According to PET-OMAD-S (machine-learned potential), Ti4PbSiN2 (P2/m, no. 10) has a shear modulus (Hill average) of 59.57 GPa, a Young's modulus (Hill average) of 157.5 GPa, a Poisson's ratio (Hill average) of 0.322, a longitudinal speed of sound in a polycrystal of 5.708 km/s, a transverse speed of sound in a polycrystal of 2.923 km/s and an elastic Debye temperature of 409.0 K. At the DFT-PBEsol level, Ba2Mg2AsSbF2 (P4mm, no. 99) shows a shear modulus (Hill average) of 26.89 GPa, a Young's modulus (Hill average) of 67.29 GPa, an elastic constant C11 of 95.85 GPa, an elastic constant C12 of 18.78 GPa and an elastic constant C13 of 32.35 GPa.